DFT results

According to r2SCAN+rVV10//rev-vdW-DF2, the reaction Ru(chd)(CO)3* → Ru(CO)3* + chd* on Al-terminated RuAl(100) precovered with 4.3 C2H5 per nm² (1.61 nm² cell, chd: 1,3-cyclohexadiene) (remark: the same calculation in rev-vdW-DF2 missed its lab check on clean surfaces' barriers; the clean surface's value is doubtful; it binds differently on the clean surface) has a change in transition-state energy from the clean surface, with both energies relative to the gas of 0.49 eV.
According to r2SCAN, cubic AlN (F4̄3m, cubic) (under (111)[11̄0] shear, all other stress components relaxed) (remark: this method missed its lab check) has an ideal shear strength τ_max (first peak of true stress vs. strain) of 15.0 GPa and a theoretical shear strength normalised by the shear modulus of 0.161.
At the PBE0-D3(BJ)/SMD//B3LYP-D4 level, aqueous-phase scission of the germanium–silicon bond in Ge(SiH₃)(OH)₂-SiH₃ (a molecular model for SiGe) by the OH⁻ ion (plus 2 explicit H2O, etchant conc. 1 M, proceeding associatively on a path other than the lowest found) (remark: this method missed its lab check; ωB97M-V's barriers for Ge and SiGe are far above those from measured etch rates) shows an effective activation Gibbs energy at 25 °C (maximum rise above the lowest preceding minimum, reactants included) of 64.5 kJ/mol.
According to HSE06, a B substitutional on Ga adjacent to a Ga vacancy defect (BGa–VGa) in GaAs (charge -2, spin 1/2, about Cs symmetry, nucleus: As with 1 B at 2.16 Å and 3 Ga at 2.49 Å, 3.48 Å from the atom with the most spin) (remark: the isotropic part lacks core polarization; in a test radical the isotropic part was over 25% off the all-electron value) has an isotropic part of the ⁷⁵As hyperfine interaction of 70.1 MHz and a ⁷⁵As anisotropic hyperfine constant b (A∥ = a + 2b) of 15.2 MHz.